Calculated properties

Compound, Case, Functional, Remark, "Ga 1s binding energy shift in the initial-state approximation, relative to the Ga mean in the pristine film [eV]", Initial-state Ga 1s core-level binding energy shift relative to the same atom in the defect-free structure [eV]
non-crystalline InGaZnO₄, "Ga atom (bonded to 4 O; 2.87 Å from the defect) at an O vacancy holding one H (charge -1; as H on metal; the missing O was bonded to 2 In and 1 Zn; nearest metals In at 2.0 Å, In at 2.1 Å, Zn at 2.4 Å, Ga at 2.8 Å and Ga at 2.9 Å)", DFT-r2SCAN, "not checked against measurements; a learned potential made the glass; metals trap two of the electrons, and in HSE06 such forms are almost never as stable as charge +1; without the cell's charged background, about 0.2 eV higher per unit of positive charge; with the core hole its sign may differ", 0.00, 0.07